First-principles data

RPBE ΔSCF on r2SCAN+rVV10 geometries predicts that a surface Mo atom (bonded to 10 Mo, and to Ge of the adsorbate; level with the adsorbate-free surface's top heavy atom) beside reacted GeCl4 (split into Ge (on Mo) and 4 × Cl (on Mo)) on clean Mo(110) (at a coverage of 0.89/nm²) (remark: its lab check passed, but had no case like this; other products may be lower) has a Mo 3d5/2 BE (vs. EF, one-point calibration to experiment) of 227.62 eV and a Mo 3d5/2 core-level shift with respect to the substrate line of -0.28 eV.